Calculated properties

The reaction SbH* → Sb* + H* (decomposition of an adsorbed fragment; the group's H moves to a surface Ge atom that is bonded to its site) bridging neighbouring atoms of two dimers in one row (Si and Si) on otherwise uncovered Si$_{0.5}$Ge$_{0.5}$(001)-2×1, commensurate with the silicon lattice at −2.0% strain (surface cell area 2.36 nm²) was studied in r2SCAN+rVV10 (remark: one random arrangement of the alloy; the reference surface relaxed to a lower form), where its length of the new H-Ge bond in the product equals 1.54 Å.